## AgLuZn2 (space group Fm-3m, no. 225)
PET-OMat-S (machine-learned potential) results
volume: 18 Å³ per atom

## CaHfN2 (space group I41/amd, no. 141)
r2SCAN results
calculated smallest direct gap: 0.498 eV

## magnesium selenide (space group P42/mnm, no. 136)
r2SCAN results
remark: without LO-TO splitting
highest zone-center phonon: 316 cm⁻¹

## ordered SnS1.5Te0.5 (space group Pm, no. 6)
rev-vdW-DF2 results
formation energy: -0.3 eV per atom

## Al3As6Ga2In (space group P3m1, no. 156), (0001) in-plane biaxial strain of +3%
HSE06 results
strain normal to the (0001) plane: -1.192 %

## Ti5Ir (space group P4/mmm)
vdW-DF-cx results
remark: doubtful: it includes the strain energy of another functional's geometry
formation energy: -0.3 eV per atom

## Al4N3P (space group Pm-3m, no. 221)
PBEsol results
hole mass (harmonic mean over directions): 0.417 m_e
shear modulus (Hill average): 157.4 GPa
Young's modulus (Hill average): 370.1 GPa
highest zone-centre vibration of the computed cell: 702.4 cm⁻¹
Poisson's ratio (Hill average): 0.175
longitudinal speed of sound in a polycrystal: 10.53 km/s

## MgPZr3 (space group Pm-3m, no. 221)
MS-PBEl results
volume: 24 Å³ per atom